{"compound": "titanium telluride (Ti3Te)", "space_group": "Pm-3m", "system": "(111) surface, d_slab = 7.1 Å", "method": "HSE06", "calculated band gap [eV]": 0.00}
{"compound": "ScB4", "space_group": "P4/mbm", "system": "(100) surface, 10.4 Å film", "method": "r2SCAN", "work function [eV]": 4.22}
{"compound": "Mn-Pt-Ni compound Mn2Pt6Ni", "space_group": "Fmmm", "method": "HSEsol", "remark": "not the ground state", "net moment [μB per atom]": 1.19}
{"compound": "Rh-Pd compound RhPd7", "space_group": "Fm-3m", "method": "r2SCAN", "density of states within about 0.4 eV of the Fermi level [states/eV per atom]": 1.608}
{"compound": "HgNO3I", "space_group": "Pnma", "system": "atomically thin sheet, 1-layer slab", "method": "LDA", "ionization potential [eV]": 6.55}
{"compound": "Zr-Ta-Zn compound Zr5TaZn4", "space_group": "P4/mmm", "system": "(110) surface, d_slab = 4.7 Å", "method": "MACE-MPA-0 (machine-learned potential)", "surface energy [J/m²]": 1.51}
{"compound": "Sc4BiTe2Se", "space_group": "I4/mmm", "method": "MS0", "density of states within about 0.4 eV of the Fermi level [states/eV per atom]": 0.594}
{"compound": "AgCu2I4", "space_group": "P-42m", "system": "neutral Cu vacancy, 28-atom cell, from the pure elements", "method": "r2SCAN", "defect formation energy [eV]": 0.94}